Calculated properties

crystal, symmetry, system, functional, result, lab value
ordered Hf₀.₇₅Zr₀.₂₅O₂, #25, "N dopant on an O site (site 2 of 6), 1 in 16", HSE06@PBE, theoretical widest gap near the Fermi level 3.312 eV; theoretical gap between filled and empty levels 1.591 eV; net spin moment of the cell 1 μB; largest spin moment on one atom 0.225 μB, -
BiIn, #129, -, AM05, density of states within about 0.4 eV of the Fermi level 0.330 states/eV per atom, -
antifluorite Rh₂As, -, "neutral As antisite on the Rh site, 24-atom cell, As-rich", r2SCAN, formation energy 1.8 eV, -
ordered Hf₀.₅Ti₀.₅O₂, #7, "neutral Hf antisite on the Ti site, 24-atom cell", HSE06, theoretical widest gap near the Fermi level 4.906 eV; theoretical gap between filled and empty levels 4.906 eV, "Hf0.5Ti0.5O2 (orthorhombic, Pbcn): optical gap 3.42 eV (film, annealed, indirect allowed transition, XPS Hf:Ti 0.38:0.62, optical absorption)"